crystal; space group; method; modulus of rigidity (G) [GPa]; modulus of elasticity [GPa]; lateral contraction ratio ν; mass density [g/cm3]; hydrostatic bulk modulus [GPa]; elastic anisotropy (universal index)
lead zirconium titanium oxide (Pb3ZrTi2O9); Pmm2, no. 25; DFT-r2SCAN; 43.6; 113; 0.29; 7.75; 69.6; 3.2
La-Pd-Sn compound La2PdSn6; Amm2, no. 38; DFT-r2SCAN; 38.6; 96.5; 0.25; 7.35; 64.2; 0.12
Cu2MgSiSe2S2; Fmm2, no. 42; DFT-r2SCAN; 29.1; 77.1; 0.32; 4.13; 72.8; 0.76
barium zinc antimonide (BaZn2Sb2); Pnma, no. 62; r²SCAN+rVV10; 25.0; 63.9; 0.28; 6.21; 47.1; 0.19